O6Pb2TiZr in P4/mmm by LDA → computed band gap 1.60 eV